| compound | symmetry | theory | result |
|---|---|---|---|
| C2FeN2S2 | No. 12 | r²SCAN+rVV10 | mean Bader charge on iron atoms 1.32 e; mean Bader charge on carbon atoms 0.60 e; mean Bader charge on nitrogen atoms -1.42 e; mean Bader charge on sulfur atoms 0.15 e |
| I8Na3PuTl3 | No. 166 | r²SCAN+U | mean Bader charge on sodium atoms 0.87 e; mean Bader charge on thallium atoms 0.61 e; mean Bader charge on plutonium atoms 1.43 e; mean Bader charge on iodine atoms -0.74 e |
| Ba2Bi4Sn3 | No. 2 | r²SCAN+rVV10 | mean Bader charge on barium atoms 1.24 e; mean Bader charge on tin atoms -0.20 e; mean Bader charge on bismuth atoms -0.48 e |
| CdFe2PaO6 | P1 | r²SCAN+U | mean Bader charge on cadmium atoms 1.35 e; mean Bader charge on iron atoms 1.68 e; mean Bader charge on protactinium atoms 2.93 e; mean Bader charge on oxygen atoms -1.27 e |
| FeLaMnSi2 | No. 119 | r²SCAN | mean Bader charge on lanthanum atoms 1.47 e; mean Bader charge on manganese atoms 0.36 e; mean Bader charge on iron atoms 0.02 e; mean Bader charge on silicon atoms -0.92 e |
| FeRh5Cu2 | I4/mmm | r²SCAN | mean Bader charge on iron atoms 0.79 e; mean Bader charge on rhodium atoms -0.23 e; mean Bader charge on copper atoms 0.18 e |
| Pd6Au2Bi | C2/m | r²SCAN | mean Bader charge on palladium atoms -0.05 e; mean Bader charge on gold atoms -0.24 e; mean Bader charge on bismuth atoms 0.77 e |
| C4GeMn16 | No. 12 | r²SCAN | mean Bader charge on manganese atoms 0.45 e; mean Bader charge on germanium atoms -0.94 e; mean Bader charge on carbon atoms -1.56 e |